## L21 LaCu2In, neutral lanthanum vacancy, 32-atom cell
GGA-PBE results
DOS near EF (about ±0.4 eV): 0.491 states/eV per atom

## (0 0 1) AgO surface (I4_1/a), 11.5 Å film
GGA-PBEsol results
mean nearest-neighbour distance: 2.026 angstrom
vertical distance between the film's topmost and bottommost nuclei: 10.50 angstrom
separation of the closest pair of atoms: 1.989 angstrom

## GeHf3O8 (P-4m2), neutral germanium antisite on the hafnium site (site 1 of 2), 24-atom cell
HSE06@PBE results
calculated maximum gap around the Fermi energy: 6.073 eV
calculated energy gap between occupied and unoccupied states: 6.073 eV

## GaAlO3 (R32), tin substituting for aluminum, 1 in 8
optB88-vdW results
remark: doubtful: it includes the strain energy of another functional's geometry
substitution energy E_sub: 6.5 eV